DFT results

Task: estimate the r²SCAN result for the (001) surface of B-Nb2O5 (C2/c) (ending in O over O).
Answer: direction-averaged surface stress (tensile positive) 1.9 N/m

Q: What does r2SCAN+rVV10 with HSE06 band edges give for an Al-site vacancy in rhombohedral Al1 As1 Cd1 Se1 (R3m) (at the defect's most favorable μ limit) (remark: further charges may be stable)?
A: The formation energy E_f of the defect with charge +1 for a Fermi level at the top of the valence band is 2.37 eV, the formation energy E_f of the defect with charge 0 for a Fermi level at the top of the valence band is 3.26 eV, the formation energy E_f of the defect with charge -1 for a Fermi level at the top of the valence band is 4.26 eV, the formation energy E_f of the defect with charge -2 for a Fermi level at the top of the valence band is 5.20 eV and the formation energy E_f of the defect with charge -3 for a Fermi level at the top of the valence band is 6.86 eV.

Task: estimate the r2SCAN with HSE06 band edges result for a F atom occupying an O lattice site in β-Sr2SiO4 (Wyckoff position 4e (0.29, 0.0, 0.57), at the chemical potential limit most favorable to the defect).
Answer: formation energy E_f of the defect with charge +1 for a Fermi level at the top of the valence band -2.94 eV and formation energy E_f of the defect with charge -1 for a Fermi level at the top of the valence band 7.42 eV

Task: estimate the r²SCAN result for the tetragonal Fe2 O1 Te3 Zn2(001) surface (P-4m2) (top layer half a plane of Te, then Fe, Te and Fe, from the bulk band edges).
Answer: ionisation energy 5.56 eV